First-principles data

According to r2SCAN meta-GGA, CdSO4 (space group Cmcm) has a net moment of 0.00 μB/atom.
At the r²SCAN+rVV10 level, Bi4As4Te3 (space group R-3m) shows a net moment of 0.00 μB/atom.
According to DFT (PBE), silver aluminum telluride (space group I-42d) has a net moment of 0.00 μB/atom.
According to r²SCAN+rVV10, Th6Pb2C (space group I4/mmm) (remark: the magnetic order is undecided) has a net moment of 0.13 μB/atom.
At the r²SCAN+U level, ferric titanate (space group Cc) shows a net moment of 0.00 μB/atom.
According to r²SCAN+U, CsFeTiO4 (space group Pna2_1) has a net moment of 0.00 μB/atom.
At the r2SCAN meta-GGA level, LiHf2AsS3 (space group P21/m) shows a net moment of 0.00 μB/atom.
At the r2SCAN meta-GGA level, WBeB (space group P4/nmm) shows a net moment of 0.00 μB/atom.
According to r2SCAN meta-GGA, manganese orthosilicate (space group I-4) has a net moment of 0.00 μB/atom.
At the r²SCAN+rVV10 level, NiFeO2F (space group P-1) shows a net moment of 0.60 μB/atom.
At the DFT (PBE) level, KAlSeS (space group Cc) shows a net moment of 0.00 μB/atom.
At the r2SCAN meta-GGA level, zinc metagermanate (space group Aem2) shows a net moment of 0.00 μB/atom.
According to r2SCAN meta-GGA, Ti6MoIr (space group I4/mmm) has a net moment of 0.00 μB/atom.
According to r2SCAN meta-GGA, GaIrO4 (space group Cmmm) has a net moment of 0.00 μB/atom.
According to r2SCAN meta-GGA, delafossite YCuO2 (space group R-3m) has a net moment of 0.00 μB/atom.
According to r2SCAN meta-GGA, Co2VN3 (space group Cmc2_1) has a net moment of 0.00 μB/atom.